| Compound | Space group | Functional | Result |
|---|---|---|---|
| tetragonal Ca-Ag-Zn compound CaAg₈Zn₄ | I4/mmm, No. 139 | r2SCAN | mean net atomic charge of Ca from Bader analysis 1.44 e; mean net atomic charge of Ag from Bader analysis -0.26 e; mean net atomic charge of Zn from Bader analysis 0.15 e |
| hexagonal Gd-Pd-Al compound GdPd₂Al₃ | P6/mmm, No. 191 | r2SCAN | ε2^inter(3 eV) 13; ε2^inter(5 eV) 8.7 |
| LaNiRhSbP | P4/nmm | r2SCAN | La 5d PDOS at EF (states/eV/La atom) 0.43; La 4f PDOS at EF (states/eV/La atom) 0.081; Ni 3d PDOS at EF (states/eV/Ni atom) 0.36; Rh 4d PDOS at EF (states/eV/Rh atom) 0.54; Sb 5s PDOS at EF (states/eV/Sb atom) 0.059; Sb 5p PDOS at EF (states/eV/Sb atom) 0.21 |
| tetragonal Mg-Pt-Ag compound Mg₄PtAg₃ | P4/mmm, No. 123 | r2SCAN | single-crystal elastic constant C11 147 GPa; single-crystal elastic constant C12 31.4 GPa; single-crystal elastic constant C13 71.7 GPa; single-crystal elastic constant C33 99.4 GPa; single-crystal elastic constant C44 58.4 GPa; single-crystal elastic constant C66 15.6 GPa |
| Hf2VPt | P4/mmm | r2SCAN | abs. cross section per particle volume (small sphere in water, 400–700 nm) 14 μm²/μm³; abs. cross section per particle volume (small sphere in water, 700–1350 nm) 5.7 μm²/μm³ |
| monoclinic Ba-Ag-In compound Ba₂Ag₂In₃ | C2/m, No. 12 | r2SCAN | color coordinate L* 79; a* 1; b* value 3; chroma (C*ab) 3 |
| rhombohedral Pu₇GeCl₁₂ | R3̄, No. 148 | r2SCAN+U | NN Pu–Cl separation 2.85 Å; NN Pu–Ge separation 2.92 Å |
| monoclinic Ca₂SnVO₆ (calcium tin vanadium oxide) | P2₁/c, No. 14 | r2SCAN+U | NN V–O separation 1.89 Å; NN Sn–O separation 2.04 Å; NN Ca–O separation 2.31 Å |
| monoclinic SrCeTcN₄ (strontium cerium technetium nitride) | P2₁/m, No. 11 | r2SCAN | ΔE to next VB (same spin) 2.03 eV |
| orthorhombic Ca-Cu-Au compound Ca₂CuAu₂ | Immm, No. 71 | r2SCAN | unscreened Drude ħω_p 5.20 eV; smallest principal value of unscreened ħω_p 4.18 eV; lowest-energy plasmon 8.42 eV; localized surface plasmon resonance quality factor −ε1/ε2 at 633 nm 1.8; solar absorptivity of the opaque material 31 %; fraction of daylight transmitted by a 10-nm-thick film 52 % |
| triclinic K₂IF₅ | P1̄, No. 2 | r2SCAN shifted to the HSE06 gap | long-wavelength index of refraction 1.55; ε_inf 2.40; real part of the complex refractive index at 589 nm 1.57; double refraction at long wavelengths 0.201; Δn at 589 nm 0.213; Abbe number Vd 35 |
| hexagonal Sc₃Ru₃SiSb₂ | P6̄2m, No. 189 | r2SCAN | ħω_p 3.75 eV; rms band velocity at the Fermi level 5.77 ×10⁵ m/s; ρλ 20.7 ×10⁻¹⁶ Ω m²; smallest principal plasma frequency 1.17 eV; ħω_p (max) 6.29 eV; ρλ product along the best axis 7.54 ×10⁻¹⁶ Ω m² |